Simulation summary

Task: estimate the PBEsol result for a (11-20)-oriented AsMnRh surface (space group P6_3mc) (4.0 Å slab).
Answer: surface energy 1.5 J/m²

Task: estimate the EAM (force field) result for the (001) surface of ZrPtPd2 (space group Cmcm) (9.2 Å film).
Answer: surface energy 1.7 J/m²